Simulation summary

[r2SCAN meta-GGA] TiNbGe2Si2 (C2, No. 5): EPC constant λ = 0.215, electron mean free path (EMFP) at room temperature = 16.28 nm
[HSE06 hybrid DFT] ZnMnSn (P4/nmm, No. 129), cell parameters taken from MgMnSn (remark: without LO-TO splitting): maximum zone-center phonon frequency (no LO-TO splitting) = 158 cm⁻¹
[MACE-MPA-0 (machine-learned potential)] CaRh2O6 (P-31m): average volume per atom = 13.2 Å3/atom
[HSE06 hybrid DFT] Mg2ScPd3 (P4/mmm, No. 123), ε_[110] = +3%, uniaxial (remark: without LO-TO splitting): maximum zone-center phonon frequency (no LO-TO splitting) = 311 cm⁻¹
[PBE0] ZnGa2SiN4 (Pmm2, No. 25): calculated E_g^dir = 3.229 eV
[r2SCAN meta-GGA] Ca2Hf3O8 (C2/m) (remark: without LO-TO splitting): maximum zone-center phonon frequency (no LO-TO splitting) = 661 cm⁻¹
[optB88-vdW] Sn3Ge2C (I-4m2, No. 119), under uniaxial strain of +2% in the [001] direction, other dimensions fixed: density of states within about 0.2 eV of the Fermi energy = 0.142 states/eV per atom
[MGGAC] SrPo (Fm-3m, No. 225): calculated band gap = 2.36 eV